When InAlP2 (P3m1) is calculated with MACE-MPA-0 (machine-learned potential), the formation energy is -0.40 eV per atom.
When ZrTaNb4N6 (zirconium tantalum niobium nitride) (Cm, monoclinic) is calculated with PBEsol, the formation energy is -1.39 eV per atom.
When Al5Cu4Ni (C2/m) is calculated with SevenNet-0 (machine-learned potential), the formation energy is -0.32 eV per atom.
When Ge3C (P6_3mc, hexagonal) is calculated with PBEsol, the formation energy is 0.56 eV per atom.
When ZrHfBr4Cl2 (C2/m) is calculated with PET-MAD-S 1.6 (machine-learned potential) (remark: doubtful: it includes the strain energy of another functional's geometry), the formation energy is -1.81 eV per atom.
We ran LDA on Si4Ge3C (P-43m, cubic) and found that its formation energy is 0.22 eV per atom.
We ran PBE on ordered Cs0.5Rb0.5CdF3 (Fm-3m, cubic) and found that its formation energy is -2.45 eV per atom.
We ran PBE on ordered Zn0.25Cd0.75Te0.5Se0.5 (Fmm2, orthorhombic) and found that its formation energy is -0.53 eV per atom.
When ordered Sn0.25Ge0.25Si0.5O2 (P3, trigonal) is calculated with PBEsol, the formation energy is -2.18 eV per atom.
We ran MACE-MPA-0 (machine-learned potential) on HfZrGe2O8 (Pm) and found that its formation energy is -2.61 eV per atom.
When ordered ZnGa1.5Al0.5O4 (R-3m, rhombohedral) is calculated with BLYP (remark: doubtful: it includes the strain energy of another functional's geometry), the formation energy is -2.11 eV per atom.
When CrNb2CN2 (Immm, orthorhombic) is calculated with PBEsol, the formation energy is -0.78 eV per atom.